First-principles data

formula & space group & case & functional & remark & electron affinity χ [eV] \\
\hline
FrCrSe2 & - & (11-20) film, about 8 Å thick (on the ordered crystal's own axes) & PBEsol & - & 2.8 \\
RbAuC2 & P4/mmm & (110) surface, 9.5 Å film & HSE06 & - & 2.3 \\
LaRhGeO(100) surface & P4/nmm, no. 129 & 8.2 Å thick film & GAM & - & 3.5 \\
Cs2Cd2OSe2 & C2/m & (010) surface, 6.5 Å film & r2SCAN & - & 2.4 \\
In2GaAl2Sb5 & I-4m2 & (100) surface, 4.5 Å film & HSEsol & - & 3.8 \\
calcium indium nitride (Ca3InN3) & P63/m, no. 176 & (0001) surface, 7.5 Å thick film & HISS+SOC & - & 2.5 \\
Ag2ClBr & Fmm2 & (100) surface, 16.8 Å film & r2SCAN & - & 4.5 \\
ordered Cd0.4Hg0.6Te(100) surface & Imm2, no. 44 & 4.6 Å thick film & PBEsol+D3 & - & 3.3 \\
scandium(III) selenide(010) surface & P21/m, no. 11 & 3.8 Å thick film & PBEsol & - & 4.2 \\
alpha-Sn & Fd-3m & (311) surface, 5.9 Å film, hydrogen-capped & HSE06 & - & 3.4 \\
La3NPSb & P21/m & (010) surface, 12.9 Å film & HSE06 & - & 2.4 \\
magnesium copper arsenide (MgCuAs) & P3m1, no. 156 & (11-20) surface, 6.2 Å thick film & HSE06 & - & 4.1 \\
ordered Hg0.6Zn0.4Te(11-20) surface & R3m, no. 160 & 4.5 Å thick film & PBEsol & - & 3.6 \\
BiTe2Br4 & P-1, no. 2 & 2D sheet, 2 layers thick & r2SCAN+rVV10 & - & 5.7 \\
ordered InP0.75As0.25(11-20) surface & R3m, no. 160 & 4.2 Å thick film & HSE06 & - & 3.3 \\
ordered Hg0.4Zn0.6Te(100) surface & I-4m2, no. 119 & 6.6 Å thick film & PBEsol & - & 3.9 \\
RbK5P2 & P3m1 & (11-20) surface, 14.1 Å film & HISS & - & 1.8 \\
aluminum indium selenide (AlIn2Se3) & P1, no. 1 & 2D sheet, 2 layers thick & vdW-DF-C09 & - & 4.1 \\
francium rubidium antimonide (Fr2RbSb) & P63/mmc, no. 194 & (0001) surface, 18.0 Å thick film & mBEEF & - & 1.7 \\
HgZn3S3Se(11-20) surface & R3m, no. 160 & 3.9 Å thick film & HISS & - & 3.3 \\
In2Al2NP3(11-20) surface & P3m1, no. 156 & 3.8 Å thick film & HSE12s & - & 3.2 \\
β-YF3-type ytterbium fluoride(010) surface & - & 6.8 Å thick film & PBEsol & 4f levels left out & 2.4 \\
rubidium thallium sulfide (RbTlS) & P3m1, no. 156 & (11-20) surface, 4.3 Å thick film & r2SCAN+D3(BJ)-ATM & - & 1.6 \\
NaAsS2(001) surface & C2/c, no. 15 & 13.7 Å thick film & HSE06 & - & 3.6 \\